half-Heusler LuPdBi [F-43m], (210) surface plane; r2SCAN+rVV10; specific surface energy: 1.39 J m-2
ilmenite-type MgSnO3 [R-3], (10-14) surface; DFT-r2SCAN; specific surface energy: 1.31 J m-2
orthorhombic YGaN2 [Pna2_1], (100) surface plane; DFT-r2SCAN; specific surface energy: 1.30 J m-2
GaVO4 [Cmcm], (111) surface; r2SCAN+U+rVV10; specific surface energy: 0.96 J m-2
hexagonal Zr2GeTe [P6_3/mmc], (10-12) surface plane; DFT-r2SCAN; specific surface energy: 1.25 J m-2
cubic Sc4Sb3 [I-43d], (100) surface plane; DFT-r2SCAN; specific surface energy: 0.95 J m-2
LiHgI3 [Cmc21], (110) surface; r2SCAN+rVV10; specific surface energy: 0.19 J m-2
monoclinic Lu2Zr2O7 [C2/m], (021) surface plane; r2SCAN+rVV10; specific surface energy: 1.35 J m-2
orthorhombic GdZn3 [Pnma], (021) surface plane; DFT-r2SCAN; specific surface energy: 1.28 J m-2
monoclinic MnIr5 [P2/m], (001) surface plane; DFT-r2SCAN; specific surface energy: 2.13 J m-2
Ca3FeRhO6 [R-3c], (12-32) surface; DFT-r2SCAN; specific surface energy: 1.26 J m-2
Na6PdSn2 [R-3m], (10-11) surface; DFT (LDA); specific surface energy: 0.34 J m-2